Simulation summary

r²SCAN gives the H-N pair (interstitial H and interstitial N) in Ir (space group Fm-3m) (108-site supercell, 2.08 Å apart, sharing 2 host neighbours, H beside 4 Ir, N beside 4 Ir) a relaxation volume difference ΔΩ_rel (pair minus sum of isolated defects) of 0.9 Å³, a largest shift in position of any host atom of 0.26 Å, a QTAIM atomic charge q(H) of -0.12 e, a minimum H-Ir distance of 1.72 Å, a QTAIM atomic charge q(N) of -0.85 e and a minimum N-Ir distance of 1.90 Å.
ωB97X-D3(BJ) predicts that the gas-phase elimination of N,N'-dimethylacetamidine from Ir(Me-amd)(CO)₂ + HCOOH, forming Ir(HCOO)(CO)₂ (HMe-amd: N,N'-dimethylacetamidine, Me-amd: N,N'-dimethylacetamidinate) has a ΔrS(298 K, 1 bar) of -0.3 J/(mol K) and a vibrational zero-point term in ΔrH of 3.3 kJ/mol.
r²SCAN predicts that a Ga atom (bonded to 4 O; 3.40 Å from the defect) at an O vacancy with one H 2.4 Å away (charge -1; as H on metal; the missing O was bonded to 1 Ga and 2 Zn; the metals nearest to the vacant site are Ga at 1.4 Å, Zn at 1.6 Å, Zn at 1.7 Å, Ga at 3.3 Å and Ga at 3.4 Å) in amorphous Ga-Zn oxide (Ga:Zn = 1:1) (remark: not checked against measurements; a learned potential made the glass; metals trap two of the electrons; without the cell's charged background, about 0.2 eV higher per unit of positive charge; with the core hole its sign may differ) has a Ga 1s XPS binding energy shift (initial-state approximation) referenced to the mean of all Ga sites in the defect-free film of 0.05 eV and a ΔEB(Ga 1s, initial state) with respect to the same site in the defect-free cell of -0.04 eV.
HSE06 on r2SCAN geometries gives an H atom (of a hydroxyl; nearest O at 0.995 and 1.65 Å; its O has Zn at 1.96 Å (which has 5 O), Ga at 2.07 Å (4 O), Zn at 2.09 Å (4 O)) at interstitial H (charge -1; as a hydroxyl; nearest metals Zn at 2.4 Å, In at 2.6 Å, Ga at 2.6 Å, Ga at 2.6 Å and Zn at 2.7 Å) in In-Ga-Zn oxide (amorphous, 1:3:6 metal atomic ratio) (remark: such values missed their lab check, which had only other elements; a learned potential made the glass; metals trap two of the electrons, and in HSE06 such forms are almost never as stable as charge +1) a ²H quadrupole coupling C_Q (eQV_zz/h) of 0.200 MHz and an EFG tensor asymmetry of 0.05.
HSE06 predicts that a Ge dangling bond (backed by three Ge) near the interface of SiO2 on Ge(001) (1.1 Å into the Ge from interface 2, total charge +1, reaction: Ge-H → bare Ge + H in a nearby bond) (remark: one path at one site in one model; a carrier stays in the bands, so the reacting atoms have another charge; not checked against measurements) has an ETS − EIS of 1.96 eV.
DD-r2SCAN predicts that vanadium on the Ga site in monoclinic gallia (6-fold O-coordinated Ga site, mean distance 2.00 Å, total magnetic moment 0 μB for q = +2 and 1 μB for q = +1, metastable configuration for q = +2) has a (+/2+) CTL above the VBM of 1.38 eV and a (+/2+) CTL below the CBM of 4.16 eV.
r2SCAN on HSE06 geometries predicts that the (Al_Si + Al_Si) complex in disilicon dinitride oxide (Si₂N₂O) (space group Cmc2₁, orthorhombic) (charge -1, spin 1/2, about C1 symmetry, nucleus: O with 2 Si at 1.62 to 1.63 Å, 2.71 Å from the atom with the most spin) (remark: in a test radical the isotropic part was over 25% off the all-electron value) has an isotropic part of the ¹⁷O hyperfine tensor of -4.91 MHz and an electron–nuclear dipolar coupling constant T for ¹⁷O (A∥ = A_iso + 2T) of -5.26 MHz.
r2SCAN+rVV10 gives the reaction Y-O-H* + ZrCl4 → Y-O-ZrCl3* + HCl (next cycle's ligand exchange; following O-H* + YCp3 → O-Y(C5H5)2* + CpH and then O-Y(C5H5)2* + H2O → O-Y(C5H5)(OH)* + CpH and then O-Y(C5H5)(OH)* + H2O → O-Y(OH)2* + CpH; the grafted Y is bonded to three O and one OH of the surface) on α-cristobalite SiO2(101) with 4.9 single silanols per nm² (1.63 nm² cell) (remark: a surface group had already gained or lost an atom, unlike in the equation; the starting fragment isn't quite the equation's) a final-state Zr–O bond length (new bond) of 1.83 Å.
ωB97M-V/SMD//B3LYP-D4 gives the first transition state in the aqueous cleavage of the Si-H bond of Si(SiH3)F2-H (a cluster model of silicon) by NH2O⁻ (3 further explicit waters, etchant at 1 mol/L, associative path; at this point: Si-O forms and H transfer) a Si(central)–H(leaving) Wiberg index of 0.85, an IAO-derived charge of the silicon center of 1.32 e, a net atomic charge of the leaving H from IAO population analysis of -0.21 e and a Wiberg bond index (WBI) for the incipient Si–O bond of 0.10.
HSE06 ΔSCF on r2SCAN geometries gives an In atom (with a share of the trapped electrons; neighbours O at 2.20, 2.22, 2.30, 2.41 and 2.42 Å; nearest metal In at 2.84 Å; 1.85 Å from the defect) at an O vacancy with one H 2.1 Å away (charge -1; as H on metal; the missing O was bonded to 3 In; the metals nearest to the vacant site are In at 1.6 Å, In at 1.8 Å, In at 2.1 Å, In at 3.6 Å and In at 3.8 Å) in In₂O₃ in the amorphous state (remark: not checked against measurements; a learned potential made the glass; it may ionize in a larger cell; metals trap two of the electrons, and in HSE06 such forms are almost never as stable as charge +1; without the cell's charged background, about 0.2 eV higher per unit of positive charge) an In 3d core-level shift (CLS) from the mean In binding energy in the pristine film of -0.38 eV.
r2SCAN on r2SCAN+rVV10 geometries gives a C atom (in C5H5Ni; bonded to H, 2 C and Ni; one of 2 alike) of the adsorbed product of the step N-H* + NiCp2 → N-Ni(C5H5)* + CpH on β-Si₃N₄ (0001) with surface densities of 6.0 nm⁻² for NH₂ and 6.0 nm⁻² for NH (surface coverage 0.67 nm⁻²) (remark: the product may have lower forms) a Q_Bader of C (ground state) of -0.19 e, a Bader charge of C with the core hole (hole charge included) of -1.22 e and a ΔN_Bader of the adsorbate (core-hole state minus ground state, overestimates charge transfer) of 0.28.
r²SCAN predicts that vacancy-assisted Zn migration in niobium disilicide (NbSi₂) (space group P6₂22, hexagonal) (at a Si lattice site with a paired Si vacancy, rich limits bounded by the pure elements or by spontaneously forming vacancies, no competing compounds included) (remark: this method missed its lab check; diffusion in real samples may be far faster) has an activation energy for diffusion including vacancy formation in the niobium-rich limit of 2.46 eV and an activation energy for diffusion including vacancy formation in the silicon-rich limit of 3.26 eV.
PBEsol on HSE06 geometries gives La on Al's site next to interstitial H in alpha-Al2O3 (space group R-3c) (charge 0, spin 1/2, about C1 symmetry, nucleus: O with 3 Al at 1.86 to 1.92 Å, 1 H at 2.01 Å and 1 La at 2.49 Å, 2.01 Å from the atom with the most spin) (remark: this charge is never the stable one) an isotropic part of the ¹⁷O hyperfine tensor of -48.1 MHz, an electron–nuclear dipolar coupling constant T for ¹⁷O (A∥ = A_iso + 2T) of -13.7 MHz, a nuclear quadrupole coupling constant of ¹⁷O of 2.70 MHz and a local spin population from Voronoi analysis of 0.080 electrons.
RPBE//r2SCAN+rVV10 predicts that the removal of one surface atom as MgCl2(g) on initially bare MgO(100), after adsorbing 8.5 HCl per nm² (1.41 nm² cell) (remark: not checked against measurements; a rebuilt layer, which a real surface needn't reach; an upper bound) has a removal energy at the easiest site found, with any ligands taken from the surface of 2.68 eV.
r²SCAN predicts that O-deficient site (V_O) with added N close to the a-Al₂O₃/a-InGaZn₄O₇ interface (6.4 Å into the a-InGaZn₄O₇ from interface 1) (remark: one site in one model; a metastable level in HSE06; the glass itself may hold the carrier; includes a wider rearrangement of the stack; the same calculation in HSE06 missed its lab check) has an E(+3/+2) − EV, with EV of amorphous InGaZn₄O₇ of 0.41 eV.
r2SCAN+rVV10 predicts that an F atom (bonded to Ti, and to Ru of the surface; one of 2 alike) of intact adsorbed TiF4 on 0.25 ML O(hcp)/Ru(0001)-(2×2) (surface coverage 0.99 nm⁻²) (remark: a bond of the surface opens) has an internuclear distance of the fluorine-titanium bond of 1.98 Å, a distance from adsorbate F to the bonded surface Ru atom of 2.09 Å and a height h above the top non-H atom of the adsorbate-free slab of 0.9 Å.